Task: estimate the GFN1-xTB (tight binding) result for ordered AlP$_{0.75}$As$_{0.25}$ [P3m1].
Answer: isotropic shear modulus μ (Hill approximation) 34.82 GPa, Young's modulus (Voigt–Reuss–Hill average) 89.44 GPa, stiffness matrix element C11 120.7 GPa, stiffness matrix element C12 50.79 GPa, stiffness matrix element C13 35.20 GPa and stiffness matrix element C33 137.9 GPa

Task: estimate the SevenNet-0 (machine-learned potential) result for Ba$_{2}$SrTl$_{2}$AsP$_{3}$ [Cm].
Answer: lowest zone-centre optic mode frequency (negative when imaginary) 36.85 cm-1

Task: estimate the LDA result for LuSi$_{2}$NbO$_{8}$ [I-4m2].
Answer: average electron effective mass 1.97 m₀

Q: What does MS1 give for NaSr2LaSe4 [P2/m] (-1.5% biaxial strain in the (001) plane, other dimensions held)?
A: The computed E$_{g}$^dir is 1.912 eV.

Q: What does GGA-PBEsol give for ordered Hf$_{2}$Se$_{0.5}$S$_{0.5}$ [P-6m2]?
A: The bulk modulus B is 135 GPa.

Q: What does DSH give for Sc$_{3}$Y$_{2}$GaN$_{6}$ [P-6m2]?
A: The computed E$_{g}$^dir is 2.929 eV.

Task: estimate the MACE-MPA-0 (machine-learned potential) result for CoNiRu$_{4}$ [P4/mmm] (remark: without LO-TO splitting).
Answer: maximum zone-center phonon frequency (no LO-TO splitting) 224 cm-1

Q: What does optB88-vdW give for In4P3Sb [Amm2] (remark: doubtful: it includes the strain energy of another functional's geometry)?
A: The enthalpy of formation is -0.1 eV atom⁻¹.

Q: What does MACE-MPA-0 (machine-learned potential) give for Co$_{2}$NiSi$_{3}$P$_{6}$ [C2]?
A: The isotropic shear modulus μ (Hill approximation) is 23.78 GPa, the Young's modulus (Voigt–Reuss–Hill average) is 65.65 GPa, the highest zone-center phonon frequency of the computed cell is 363.3 cm-1, the mixing energy relative to NiSiP$_{2}$ and CoSiP$_{2}$ in the P-4m2 structure is -2.780 meV per atom, the Voigt-Reuss-Hill Poisson ratio ν$_{VRH}$ is 0.381 and the aggregate compressional wave velocity V$_{P}$ is 5.731 km/s.

Q: What does r²SCAN give for SrLaAg$_{2}$Ga$_{2}$ [P-3m1] (-1.2% [11-20] uniaxial strain)?
A: The cell volume per atom is 25 A^3/atom.

Task: estimate the PET-MAD-S 1.6 (machine-learned potential) result for beta-gallia [C2/m].
Answer: Tr(κ$_{L}$)/3 at 300 K 16.50 W m-1 K-1 and κ$_{l}$,avg (300 K, no isotope scattering) 16.67 W m-1 K-1
When Ga2O3 (C2/m) is measured, the thermal conductivity is 21 W/(m K) (β).

Q: What does SCAN+rVV10 give for TiSn3C4 [R3m]?
A: The cell volume per atom is 15 A^3/atom.